Simulation summary

According to DFT-r2SCAN, Sc4SbS2 in Cmcm has a crystallographic density Dx of 4.25 g/cm^3, an energy relative to the most stable decomposition products of 16 meV atom⁻¹, a cohesive energy of 5.09 eV atom⁻¹ and an electronic DOS g(EF) of 0.37 per eV per atom. According to DFT-r2SCAN, NiAuBi2 in P-3m1 has a magnetic moment of 0.00 μB/atom.